InSe/GeI2 vdW heterojunction
functional: HSE06 with r2SCAN's spin-orbit shift
calculated energy gap of GeI2: 2.66 eV
calculated energy gap of InSe: 2.39 eV

tetragonal LaCuOSe (100)/cubic GeTe (100), coincidence cell 2
functional: r2SCAN+rVV10
interface separation energy: 0.666 J/m2
minimum atom–atom distance between film and substrate: 2.62 Å
dipole-induced potential shift at the interface: -0.324 eV

junction between GaN and In0.1875Al0.5Ga0.3125N on GaN(10−10)
functional: HSE06 + spin-orbit coupling
remark: this method failed a lab check: barrier for holes
valence-band offset (GaN minus In0.1875Al0.5Ga0.3125N): 0.176 eV

Er on ZnS(110)
functional: r²SCAN
interfacial energy σ: -4.53 J/m2

Cu on top of InGaAs2 (110)
functional: r²SCAN
interfacial energy σ: 1.06 J/m2

B3 BeTe (110)/orthorhombic Bi2MoO6 (100)
functional: r2SCAN+rVV10
interface separation energy: 1.14 J/m2
minimum atom–atom distance between film and substrate: 1.56 Å
dipole-induced potential shift at the interface: 0.545 eV

P63/mmc Re(0001) on P-6m2 InSe(0001)
functional: r2SCAN+rVV10
minimum atom–atom distance between film and substrate: 2.59 Å
dipole-induced potential shift at the interface: 0.734 eV

P-3m1 La2O3(0001) on P-3m1 Pr2O2S(0001)
functional: r2SCAN+rVV10 with HSE06 band edges
remark: 4f levels left out
valence-band offset (La2O3 minus Pr2O2S): -0.897 eV
conduction-band offset (La2O3 minus Pr2O2S): 0.501 eV